When the (11-20) surface plane of InGaSb2 (space group P3m1, trigonal) (film 6.8 angstroms in thickness) is calculated with DFT-PBE, the calculated band gap is 0.56 eV. Experimentally, bulk Ga0.5In0.5Sb (alloy, F-43m) has a band gap of 0.34 eV. We ran DFT (LDA) on AlB2-type VB2 (space group P6/mmm, hexagonal) and found that its calculated band gap is 0.00 eV. In the lab, it shows a band gap of 0 eV (a metal, no gap).